Simulation summary

| Formula | Space group | Method | Lowest optical phonon at the zone centre (negative if imaginary) [cm⁻¹] |
|---|---|---|---|
| LaGaSi2 | P-3m1, no. 164 | PBEsol | 61.02 |